a T-phase (P42/nmc) ZrO2 (110) film with 6 layers of metal ions and vacuum on both sides (Miller indices referred to a 3.6 × 3.6 × 5.2 Å cell, 1×2 surface cell, clean surfaces, symmetry-constrained) was studied in r2SCAN+rVV10 (remark: not checked against measurements; keeps its phase only while its symmetry is held), where its surface stress along the 5.08 Å cell edge (tensile positive) equals -0.01 N/m, its surface stress perpendicular to the 5.08 Å cell edge (tensile positive) equals 1.02 N/m and its surface shear stress magnitude along the 5.08 Å cell vector equals 0.00 N/m.

Within HSE06 ΔSCF, an O atom (bonded to 2 Si at 1.61 to 1.65 Å with an angle of 152°; 4.2 Å from the defect's centre; 0.9 Å into the amorphous SiO2 from the interface) at interstitial H (charge -1; 0.6 Å into the amorphous SiO2 from the interface) in a stack of SiO2 on Si(111) (remark: atoms' shifts narrowly missed their lab check; one small model of the interface; a lower structure may be missing) is found to have a defect-induced shift in the O 1s binding energy of the same atom of -0.38 eV.

gaseous dmbd (name: 2,3-dimethyl-1,3-butadiene) was studied in PBE0-D3(BJ)//ωB97X-D3(BJ), where its vertical ionization potential equals 8.52 eV and its AIE equals 8.25 eV.

Within LDA on r2SCAN+rVV10 geometries, a free-standing (001) film of 8 cation layers cut from polar orthorhombic (Pca21) Hf0.5Zr0.5O2 (polar axis c, Hf and Zr in alternate planes, with 2 H2O taken up on each face per 26 Å² cell, faces named by its polarization as cut) (remark: not checked against measurements; the film left that phase as it relaxed, and what it became depends on the search; sensitive to the arrangement of H) is found to have a vacuum level offset ΔE_vac (positive polar face minus negative polar face) of 0.00 eV.

A free-standing 5.01 nm thick (100) film of Cu (Fm-3m) (28 atomic layers, 300 K, current along [011]) was studied in PBEsol on rescaled r2SCAN geometries (remark: not checked against measurements), where its ballistic conductance per unit width G/W equals 75.7 G₀/nm, its specific ballistic conductance G_b/A equals 1.18 ×10¹⁵ S/m², its ballistic conductance per unit area normalised by its bulk value equals 0.994 and its conductivity ratio σ/σ_bulk assuming equal, constant relaxation times equals 0.964.

Within harmonic transition-state theory on RPBE//rev-vdW-DF2, the elementary step CN_ads → C_ads + N_ads at the Si-terminated NbSi2(10-12) surface (remark: the surface itself rearranges; a much lower path may exist) is found to have a log10 of the forward rate coefficient in s⁻¹ at 200 °C of -3.3, a log10 of the forward rate coefficient in s⁻¹ at 300 °C of -0.5, a log10 of the forward rate coefficient in s⁻¹ at 400 °C of 1.6 and a log10 of the reverse rate constant in s⁻¹ at 300 °C, per site at unit coverages of -3.0.

The step along [1-11] on the (110) surface of MoSi2 (C11b structure, unreconstructed, one layer high, from the vicinal (3 2 -1) surface with terraces 9.8 Å wide, second lowest-energy edge termination in PBEsol at midway chemical potentials, whose least coordinated atom is Si with 5 neighbours, with 1 more Si atom per period than the crystal and its terraces would have) was studied in LDA on rescaled PBEsol geometries (remark: such dipoles came out smaller than the few measured ones), where its dipole moment per step-edge period μ_step (positive for a work function decrease) equals -0.542 D.

germanium (Fd-3m, #227) ([100] tensile deformation with full transverse and shear relaxation) was studied in r2SCAN meta-GGA, where its strain perpendicular to both the pulling direction and [010] at 1% axial extension equals -0.3 %, its strain perpendicular to both the pulling direction and [010] at 2.5% axial extension equals -0.6 %, its strain perpendicular to both the pulling direction and [010] at 5% axial extension equals -1.2 %, its strain perpendicular to both the pulling direction and [010] at 7.5% axial extension equals -1.6 %, its strain perpendicular to both the pulling direction and [010] at 10% axial extension equals -1.9 % and its strain perpendicular to both the pulling direction and [010] at 12.5% axial extension equals -2.3 %.

Within DFT-LDA, vacancy-compensated Dy-doped Pca2₁ Hf0.5Zr0.5O2, Dy on 6.25% of cation sites and vacancies on 1.56% of O sites (fully relaxed, single Hf15Zr15Dy2O63 SQS) (remark: not checked against measurements) is found to have a mean electronic dielectric constant of 5.26.

Within r2SCAN + T-matrix and Boltzmann transport, a chromium interstitial defect (Cr_i) in diamond cubic silicon (Fd-3m, #227) (charge state +1, 5 unpaired electrons, free-carrier scattering neglected) (remark: this method missed its lab check on dopants that give free carriers; leaves out scattering by the defect's spin or reorientation) is found to have a lattice contribution to the thermal conductivity at room temperature with 1 × 10¹⁷ defects per cm³ of 164 W m-1 K-1, a lattice thermal conductivity κ_L (300 K, 1e18 defects/cm³) of 161 W m-1 K-1, a lattice heat conductivity for 1 × 10¹⁹ defects per cubic centimeter at room temperature of 141 W m-1 K-1, a lattice contribution to the thermal conductivity at room temperature with 1 × 10²⁰ defects per cm³ of 86.8 W m-1 K-1 and a lattice thermal conductivity at room temperature for a defect concentration of 1 × 10²¹ cm⁻³ of 35.7 W m-1 K-1.

Within r2SCAN-D4/SMD//B3LYP-D4, Si–Si bond oxidation in SiF3-Si(SiH3)3 (Si cluster model) by aqueous HO2⁻ (reactants plus 3 explicit H2O, etchant conc. 1 M, multistep oxidative route) (remark: this method missed its lab check; no saddle was found, so a constrained structure stands in for it) is found to have a Gibbs energy of activation Δ‡G for TS1 measured from the isolated reactants (formation of the Si-O bond, 25 °C) of 19.5 kJ/mol.

gaseous Ta(NEt)I3⁻ (doublet, anion of: (ethylimido)triiodotantalum) was studied in ωB97X-D3(BJ), where its ZPVE equals 1.975 eV.

Within r2SCAN-D4//ωB97X-D3(BJ), the gas-phase dissociative electron attachment e⁻ + RhCp(CO)(CNMe) → RhCp(CNMe)⁻ + CO (CNMe: methyl isocyanide) (remark: not checked against measurements) is found to have a thermochemical threshold at 0 K of 1.34 eV.

Within ωB97M-V//PBE0-D3(BJ), gaseous SbBr2 is found to have a spin multiplicity of the lowest-energy spin state of 2.

the aqueous conversion of [WO(O2)2(OH)2]²⁻ (distorted pentagonal bipyramidal, singlet, ligand bound by 4 O) to [WO2(O2)2]²⁻ (pentagonal pyramidal, singlet, ligand bound by 4 O) (balanced by liquid water; ligand, in any protonation state: peroxide) was studied in ωB97M-V/SMD//B3LYP-D4 with no outer waters (remark: not checked against measurements), where its ΔG°(25 °C) equals -5.8 kJ/mol.

tungsten disilicide (I4/mmm, #139) (C11b, tension ∥ [110], all other σ_ij = 0) was studied in r2SCAN meta-GGA (remark: past the first instability in r2SCAN), where its frequency of the softest non-translational phonon mode in a small supercell under 12.5% tensile strain (negative values denote imaginary modes) equals -2.53 THz, its frequency of the softest non-translational phonon mode in a small supercell under 15% tensile strain (negative values denote imaginary modes) equals -4.15 THz and its frequency of the softest non-translational phonon mode in a small supercell under 17.5% tensile strain (negative values denote imaginary modes) equals -5.14 THz.

Within ωB97X-D3(BJ), Zn(C2H5)2 + HI → Zn(C2H5)I + C2H6 (gas-phase protonolysis) is found to have a reaction entropy change ΔS at 298 K and a pressure of 1 bar of -4.8 J/(mol K) and a ΔZPE of reaction of 15.5 kJ/mol.

Within optB88-vdW//r2SCAN+rVV10, the reaction AsH3 → AsH2* + H* (with the H going to the surface's O, opening one of the surface's Si-O bonds) on methylated amorphous SiO2 (a model of SiOCH), with 2.8 Si-CH3 and 1.4 OH per nm² (1.45 nm² cell) (remark: not checked against measurements; one patch of a glass that a learned potential made; the slab may have a lower form) is found to have a reaction energy before product desorption, relative to the separated reactants of 1.35 eV.

Within rev-vdW-DF2, SiClN(C(CH3)(NCH(CH3)2))(CH(CH3)2)/NiSi(111) (Ni/Si-terminated) (remark: the surface itself rearranges) is found to have a shortest interfacial C–Si bond, adsorbate C to surface Si of 2.02 Å, a shortest interfacial N–Si bond, adsorbate N to surface Si of 1.74 Å, a shortest silicon-silicon bond from adsorbate to surface of 2.39 Å, a shortest interfacial Si–Ni bond, adsorbate Si to surface Ni of 2.40 Å, a carbon–carbon bond length in the adsorbate of 1.53 Å and a longest C–N bond in the adsorbed species of 1.49 Å.

The reaction pyridine → C5H4N* + H* (by C-H scission, on the surface's metal atoms) on clean TiN(100) (A = 1.16 nm², P = 10 Pa) was studied in transition-state theory on rev-vdW-DF2//r2SCAN+rVV10 (remark: this method missed its lab check on sticking probabilities; assumes that the H is carried off; its electronic state is in doubt), where its log10 of the net turnover frequency in s⁻¹ at 150 °C, neglecting competing reactions equals -1.3, its log10 of the net turnover frequency in s⁻¹ at 250 °C, neglecting competing reactions equals -1.0, its log10 of the net turnover frequency in s⁻¹ at 350 °C, neglecting competing reactions equals -0.8 and its log10 of the net turnover frequency in s⁻¹ at 450 °C, neglecting competing reactions equals -0.6.

gaseous Fe(chd)(CO)2 (name: dicarbonyl(1,3-cyclohexadiene)iron) was studied in r2SCAN-D4//ωB97X-D3(BJ) (remark: not checked against measurements; the double hybrid and the other functionals disagree; a ground state's spin is unsure), where its vertical ionization potential equals 7.47 eV and its adiabatic electron affinity equals 1.81 eV.

Within r2SCAN meta-GGA, a vacancy of Si in Si2N2O (Cmc21) (charge -4) is found to have a Bader effective charge of an individual Si atom at a distance of 4.0 Å from the defect center of 3.11 e, a Bader effective charge of an individual Si atom at a distance of 4.2 Å from the defect center of 3.10 e and a Bader effective charge of an individual Si atom at a distance of 4.5 Å from the defect center of 3.11 e.

Al(Me-amd)(C2H5) adsorbed on Al/Ni-terminated NiAl(110) (Me-amd: N,N'-dimethylacetamidinate) was studied in RPBE//rev-vdW-DF2 (remark: the same calculation in rev-vdW-DF2 missed its lab check), where its formation energy referenced to solid Al and gas-phase CH4, NH3 and H2 equals 5.71 eV.

Within r2SCAN+rVV10, the reaction N-H* + HfCl4 → N-HfCl3* + HCl at a full inhibitor layer of 2,2,6,6-tetramethyl-3,5-heptanedione (enol) (bound by Hthd + NH2* → C11H19O2* + NH3; 1.7 per nm²) on amorphous Si3N4 with surface densities of 4.3 NH2 and 4.3 NH per nm² (1.16 nm² of surface per supercell) (remark: not checked against measurements; a higher saddle may lie on the way; its edge-sharing tetrahedra may be unusually reactive; one patch of a glass that a learned potential made; the slab has a lower form) is found to have a transition-state energy referenced to the reactants at infinite separation of 2.25 eV, a ΔE‡ (from the adsorbed state) of 2.67 eV and a ΔE_TS = E_TS(with inhibitor) − E_TS(without inhibitor), best site on each surface of 3.54 eV.